Calculated properties

hydroxylated (1-102)-oriented α-Al2O3 slab with 4.1 singly coordinated and 4.1 bridging OH groups per nm², surface Al atom (bonded to 5 O, and to Br of the adsorbate; 1.6 Å below the adsorbate-free surface's top heavy atom) beside reacted HBr (split into Br (on Al) and H (on O)), adsorbed at an areal density of 0.82/nm² by HSE06 ΔSCF on r2SCAN+rVV10 geometries (remark: its lab check passed, but had no case like this; other products may be lower) -> Al 2p3/2 CLS relative to the substrate component 0.38 eV
amorphous In-Ga-Zn oxide (In:Ga:Zn = 3:2:1), O atom (neighbours In at 2.13 Å (which has 5 O), In at 2.16 Å (6 O), In at 2.21 Å (6 O), In at 2.35 Å (5 O)), defect-free, quenched sample 4, 1 eV broadening, energy scale calibrated to ZnO's measured peak by r2SCAN with half a core hole (remark: such values missed their lab check; a learned potential made the glass) -> E_onset (O K-edge, σ = 0.25 Mb) 531.41 eV, centroid energy of the O K-edge absorption spectrum between 528 and 548 eV 538.31 eV, oxygen K-edge absorption peak energy (1st of 4 peaks) 533.4 eV, energy of the 2nd of 4 peaks in the O K-edge XANES 536.1 eV, position of the 3rd of 4 oxygen K-edge X-ray absorption peaks 538.2 eV, position of the 4th of 4 absorption peaks at the O K edge 540.8 eV
bilayer of HfSSe (Se-Hf-S from the bottom) on HfSSe (S-Hf-Se from the bottom) in AbC AbC stacking, stacking order: bottom → top, anions: uppercase by LDA (remark: not checked against measurements) -> d_int (distance between the layers' facing atomic planes) 2.854 Å, ω_shear (rigid layers) 19.3 cm⁻¹, rigid-layer compressional mode frequency 33.6 cm⁻¹
amorphous Ga-Zn oxide (Ga:Zn = 1:1), O atom (of a hydroxyl; neighbours Ga at 1.85 Å (which has 4 O), Zn at 1.97 Å (4 O); H at 0.984 Å; 0.98 Å from the defect) at interstitial H (charge +1; as a hydroxyl; nearest metals Ga at 2.4 Å, Zn at 2.5 Å, Ga at 2.6 Å, Zn at 3.1 Å and Zn at 3.1 Å) by r2SCAN (remark: such values missed their lab check; a learned potential made the glass; includes a lasting rearrangement of the glass; the sign means little, as η is near 1) -> electric quadrupole coupling constant C_Q of the O-17 nucleus -6.16 MHz, EFG asymmetry parameter η 0.93
ordered In0.25Al0.75P (P-43m, cubic), tungsten on the aluminum site (W(Al)), ordered phase of the alloy by r2SCAN (remark: this charge state isn't settled) -> nearest-neighbour distance d_NN of W (neighbour: P), charge 0 2.41 Å, tungsten displacement from the lattice site in the 0 charge state 0.01 Å, nearest-neighbour distance d_NN of W (neighbour: P), charge -1 2.36 Å, tungsten displacement from the lattice site in the -1 charge state 0.01 Å
OH-terminated amorphous SiO2 (4.1 OH nm⁻²), band of the Si-O stretch of OH bonded to Si (mixed with the Si-O stretch of O bonded to Hf and Si; one mode per cell) at the reacting site before the step (O)2Hf(NEtMe)2* + H2O → (O)2Hf(NEtMe)(OH)* + HNEtMe (earlier: Hf(NEtMe)4 binds at O-H and loses NEtMe as HNEtMe, then the grafted group loses NEtMe as HNEtMe to another O-H), 1.5 nm² surface cell by PBEsol (remark: not checked against measurements; one small patch, and a learned potential made the glass) -> IR band intensity per simulation cell (electric field along the surface normal) 2.0 km/mol
Co substituting for Rh at the coincidence interface of RhAl(110) with O-terminated α-quartz SiO2(0001), substituting on the most compressed Rh site, one solute atom per 1.25 nm², matched at 10:6 surface cells, rotated by 0°, SiO2 strained by 0.9% and -1.1% by r2SCAN (remark: not checked against measurements; an idealized interface, with no sites tried inside the SiO2; the partner has distorted) -> segregation energy relative to a substitutional site in bulk RhAl (negative = favorable segregation) 0.12 eV
Ga-Zn-O in the amorphous phase (Ga:Zn at. ratio 1:2), Zn atom (bonded to 4 O; 3.67 Å from the defect) at an O vacancy with one H 3.9 Å away (charge -1; as H on metal; the missing O was bonded to 4 Zn; the metals nearest to the vacant site are Zn at 1.6 Å, Zn at 1.8 Å, Zn at 1.9 Å, Zn at 2.1 Å and Zn at 2.9 Å) by HSE06 on r2SCAN geometries (remark: such values missed their lab check; a learned potential made the glass; it may ionize in a larger cell; metals trap two of the electrons, and in HSE06 such forms are almost never as stable as charge +1) -> C_Q (e²qQ/h) of ⁶⁷Zn 14.7 MHz
polar Pca2₁ HfO2 with cation-site fractions of 3.12% La and 3.12% P, fully relaxed, one Hf30LaPO64 special quasirandom structure (SQS), single-domain, x_1 along the long axis and x_3 along P, with P referenced to fluorite by HSE06 (remark: not checked against measurements) -> piezo coefficient d33 -1.1 pm/V, piezo coefficient d31 -5.7 pm/V, piezo coefficient d32 -1.7 pm/V, piezo coefficient d15 -3.7 pm/V, piezo coefficient d24 5.8 pm/V, substrate-clamped piezoelectric response d33,f along c -3.27 pm/V
SiH3 on Me-amd-precovered Ru(10-15) (2.4 Me-amd/nm²), 1.69 nm² cell, Me-amd: N,N'-dimethylacetamidinate by r2SCAN+rVV10//rev-vdW-DF2 (remark: the same calculation in rev-vdW-DF2 missed its lab check on clean surfaces; an adsorbed state may be short-lived; the clean surface's cell may differ in width) -> shift in adsorption energy vs. the clean surface (positive if weaker) 0.19 eV
monoclinic HfO2, fluorine–titanium defect pair (F(O)–Ti(Hf)), charge +1, on the O site with 3 Hf at 2.04 to 2.14 Å, atom: Hf with 6 O at 2.03 to 2.21 Å and 1 F at 2.18 Å, 2.2 Å from the defect by PBEsol ΔSCF on r2SCAN geometries (remark: such values missed their lab check, which had only other elements; the frozen core may make Hf's shifts 10 to 20% too large) -> Hf 4f core-level shift relative to the perfect crystal 0.49 eV
1.5% biaxially compressed SiO2/Si(001), O atom (bonded to 2 Si at 1.64 to 1.68 Å with an angle of 135°; 3.0 Å from the defect's centre; 0.4 Å into the Si from the interface) at a Si vacancy (charge -1; spin moment 1 μB; 2.1 Å into the Si from the interface) in a stack by PBEsol ΔSCF on HSE06 geometries (remark: atoms' shifts narrowly missed their lab check; one small model of the interface; includes this model's interface dipole) -> initial-state term of the O 1s XPS chemical shift, measured from the mean peak position within the amorphous SiO2 layer of the model without the defect -0.46 eV, O 1s binding energy shift arising from final-state effects, relative to the average line inside the amorphous SiO2 in the absence of the defect -1.64 eV